We ran HSE06 on Zn in an interstitial position (Znᵢ) in rutile germanium dioxide [P4₂/mnm] (remark: a lower state may be missing; a further charge may be stable; this method missed its lab check) and found that its maximum stable charge state, q_max is 2 e and its lowest stable charge state q is 0.00 e.

When the reaction Mo(cht)(CO)3 → Mo(cht)(CO)2* + CO (Mo(cht)(CO)3 = tricarbonyl(cycloheptatriene)molybdenum) at a full inhibitor layer of bis(dimethylamino)dimethylsilane (bound by SiMe2(NMe2)2 + H* → SiC4H12N* + C2H7N; 1.8 per nm²), less one molecule per cell, on a-Al₂O₃ (7.2 OH/nm²) (1.11 nm² periodic slab, gas held at 10 Pa) is calculated with transition-state theory on optB88-vdW//r2SCAN+rVV10 (remark: not checked against measurements; one patch of a glass that a learned potential made; the slab has a lower form; with estimated vibrations), the Arrhenius activation energy of the surface reaction starting from the adsorbed state at 250 °C is 1.52 eV, the decadic logarithm of the rate coefficient in s⁻¹ for reaction out of the adsorbed state at 250 °C is -1.5, the lg(k_rev/s⁻¹), T = 250 °C is 7.7 and the log10 of the reactive uptake coefficient at 250 °C is -8.9.

We ran B2GP-PLYP-D3(BJ)//ωB97X-D3(BJ) on the gas-phase dissociation InMe(NMe2)2 → In(NMe2)2 + CH3 (remark: not checked against measurements) and found that its bond strength (BDE, 0 K) is 2.59 eV.

We ran PBEsol on Ir₈₀N₂₀ (amorphous) (melt-and-quench method) (remark: some light atoms bonded to each other; a learned potential made the glass) and found that its minimum N–N interatomic distance is 1.14 Å, its min. N-to-Ir NN distance is 1.77 Å and its minimum Ir–Ir interatomic distance is 2.39 Å.

When Zn at the W position (ZnW) in 2H-tungsten diselenide is calculated with DD-RSH-CAM (remark: a charge may not be stable), the trap level E_t − E_v (1+/0) is 0.01 eV and the trap depth E_c − E_t (1+/0) is 1.50 eV.

When interstitial Ru in β-MoSi2 [P6222] is calculated with HSE06, the closest ruthenium–silicon distance, charge state -2 is 2.11 Å.

When dissociative electron attachment to gas-phase Co(O)H₂ yielding O⁻ and CoH₂ is calculated with CCSD(T)//ωB97X-D3(BJ) (remark: not checked against measurements; some of this molecule's thresholds have a large triples correction; spin-contaminated; a species has a lower, rearranged form; the neutral has a lower form), the thermochemical threshold at 0 K is 1.95 eV.

When the 180° domain wall on (10-10) in R3c LiTaO3 (the X wall, at +3% biaxial strain across the polar axis) is calculated with r2SCAN+rVV10, the average lithium bond length within a domain is 2.211 Å, the average tantalum bond length within a domain is 1.996 Å, the average bond length of Li at the domain wall is 2.240 Å, the average bond length of Ta at the domain wall is 1.992 Å, the d_mean(Li) at the domain-wall-motion transition state is 2.199 Å and the d_mean(Ta) at the domain-wall-motion transition state is 1.991 Å.

When the gas-phase dissociation InCl2(dmae)⁻ → InCl2 + dmae⁻ (dmae: 2-dimethylaminoethoxo) is calculated with ωB97M-V//ωB97X-D3(BJ) (remark: not checked against measurements), the ΔE_diss(0 K) is 3.51 eV.

We ran r2SCAN on wurtzite-type AlN with lutetium substituted on 33.3% of the cation sites ((0001) thin film under 0% biaxial strain, one quasirandom Al₃₂Lu₁₆N₄₈ supercell) (remark: not checked against measurements) and found that its a lattice parameter is 3.316 Å and its unit-cell dimension along the c axis is 5.125 Å.

We ran CCSD(T)//PBE0-D3(BJ) on the gas-phase reaction SnBr3 → SnBr2 + Br and found that its bond-breaking enthalpy at 298 K is 128.9 kJ mol⁻¹.

When the reaction HfI₃(g) + e⁻ → HfI₂⁺(g) + I⁻(g) + e⁻ is calculated with PBE0-D3(BJ)//ωB97X-D3(BJ) (remark: not checked against measurements), the thermochemical threshold at 0 K is 7.93 eV.

We ran RPBE//rev-vdW-DF2 on the reaction cymene* + O* → cyclo[C(C(CH3)2)CHCHC(CH3)CHCH]* + OH* on Ru(10-11) (cymene: p-cymene) (remark: the barrier may be too low, as DFT didn't follow the whole path) and found that its activation energy relative to the separately adsorbed reactants is 1.22 eV.

When P at the Si position (PSi) in sinoite (disilicon dinitride oxide) (charge 0, spin 1/2, about C1 symmetry, nucleus: Si with 1 O at 1.62 Å and 3 N at 1.71 to 1.73 Å, 3.02 Å from the atom with the most spin) is calculated with DD-PBE0 on HSE06 geometries (remark: this charge is never the stable one; the isotropic part lacks core polarization), the isotropic ²⁹Si hyperfine parameter A_iso is -28.6 MHz and the ²⁹Si anisotropic hyperfine parameter b (with A∥ = a + 2b) is -1.98 MHz.

We ran B3LYP-D4/C-PCM with no outer waters on aqueous-phase C₁₀H₁₇N₂O₈⁺ (singlet, protonated at amine N ×2 and carboxyl O ×3; ligand, in any protonation state: ethylenediaminetetraacetate) and found that its maximum harmonic frequency ω_max is 3687 1/cm.

When single Pd atom on free-standing graphene with a six-atom vacancy (one ring removed) whose 6 edge atoms are substituted by N is calculated with HSE06+rVV10 on r2SCAN+rVV10 geometries (remark: the same calculation in r2SCAN+rVV10 missed its lab check), the −ΔE_ads at the most stable site, relative to the free atom is 3.23 eV and the energy relative to an adatom on the pristine sheet at its deepest site is -2.04 eV.